Computed values

When hexagonal Sc2Fe3Al (space group P63/mmc) is calculated with r²SCAN, the formation energy from the elements is -0.26 eV per atom.
When triclinic Ca5Y3Mn3Ti5O24 (space group P1) is calculated with r2SCAN+U, the electron DOS mass m_de is 1.4 m0, the N_c at room temperature is 4.1e+19 cm^-3, the energy of the next same-spin conduction band above the lowest conduction band is 0.57 eV, the energy separation to the opposite-spin conduction band minimum is 0.48 eV, the m_h is 1.5 m0 and the hole DOS mass m_dh is 2.5 m0.
We ran r²SCAN on Ce5Mg41 (space group I4/m) and found that its magnetic moment per atom is 0.13 μB per atom.
We ran r²SCAN on Ti4RuRh3 (space group P4/mmm) and found that its bulk resistivity times mean free path along the axis where the product is largest is 13.1 ×10⁻¹⁶ Ω m².